Simulation summary

compound, symmetry, case, functional, remark, result
BaSrTl2I6, R3, +4.5% uniaxial strain along [0001], PBEsol, -, "hole effective mass mh* harmonically averaged over directions 0.771 m₀; median optical transition energy E_med 5.523 eV; energy relative to the unstrained structure 1.564 meV atom⁻¹; σ (uniaxial, tension positive) 0.255 GPa"
Cs2TiClBr5, I4mm, -, PBEsol, doubtful, hole effective mass mh* harmonically averaged over directions 1.155 m₀